{"formula": "ordered Hf0.25Zr0.75Se2", "sg": "P-3m1", "case": "nanosheet, 1 ML", "xc": "PBE+D3(BJ)", "electron band mass [m0]": 0.32}
{"formula": "Li4PCl", "sg": "R-3m", "xc": "GGA-PBE", "remark": "doubtful: it includes the strain energy of another functional's geometry", "formation energy per atom [eV/atom]": -1.0}
{"formula": "GST124", "sg": "R3m", "experiment": "GeSb2Te4 (phase not stated): formation enthalpy -92 kJ/mol, or -0.136 eV/atom", "xc": "vdW-DF2", "remark": "doubtful: it includes the strain energy of another functional's geometry", "formation energy per atom [eV/atom]": 0.0}
{"formula": "Hg3Al2S6", "sg": "R3", "case": "Sn dopant on an Al site (SnAl) (site 1 of 2), on 1 of 6 sublattice sites", "xc": "RPBE", "calculated largest gap near EF [eV]": 0.649, "calculated occupied-unoccupied gap [eV]": 0.139}
{"formula": "Co2C", "sg": "Pnnm", "case": "(100) surface, 8.6 Å film", "xc": "WC", "vacuum work function [eV]": 4.4}
{"formula": "Ag6AsPS8", "sg": "Pm", "xc": "r2SCAN meta-GGA", "remark": "doubtful: it includes the strain energy of another functional's geometry", "enthalpy of mixing ΔH_mix from the Pmn21 end members Ag3PS4 and Ag3AsS4 [meV/atom]": 1.043}
{"formula": "lithium tetrachlorogallate", "sg": "C2/m", "case": "nanosheet, 1 ML", "xc": "PBE+D3(BJ)", "cleaving energy [J/m²]": 0.2}
{"formula": "IrPtSi2", "sg": "P21/m", "xc": "GGA-PBEsol", "closest atom–atom distance [Å]": 2.392}